DFT results

Within RPBE, substitutional Ni at the Ir site of the Σ5 (310)[001] symmetric tilt grain boundary in CsCl-type IrAl (one solute atom per 0.85 nm²) (remark: not checked against measurements) is found to have a segregation energy at the most stable site, relative to a substitutional site in bulk IrAl (negative = favorable segregation) of -0.26 eV.